O vacancy with added N near the amorphous SiO2/amorphous InGaZnO4 interface (model 2), in the amorphous InGaZnO4, 0.5 Å away from interface 1 by DFT-HSE06 (remark: one site in one model; includes a wider rearrangement of the stack; a lower structure may be missing; not checked against measurements) → binding energy (positive if bound) relative to a free N atom (charge +2 before and after) 1.18 eV, binding energy (positive if bound) relative to a free N atom (Fermi level at the VBM of amorphous InGaZnO4) 2.17 eV, binding energy (positive if bound) relative to a free N atom (Fermi level at mid-gap of amorphous InGaZnO4) 1.89 eV, binding energy (positive if bound) relative to a free N atom (Fermi level at the CBM of amorphous InGaZnO4) 5.29 eV
N-decorated O vacancy near the interface of amorphous HfO2 on amorphous InGaZn4O7, in the amorphous InGaZn4O7, 1.8 Å away from interface 1 by HISS (remark: one site in one model; a lower structure may be missing; includes a wider rearrangement of the stack; not checked against measurements) → binding energy (positive if bound) relative to a free N atom (charge +2 before and after) 1.77 eV, binding energy (positive if bound) relative to a free N atom (Fermi level at the VBM of amorphous InGaZn4O7) 6.78 eV, binding energy (positive if bound) relative to a free N atom (Fermi level at mid-gap of amorphous InGaZn4O7) 3.38 eV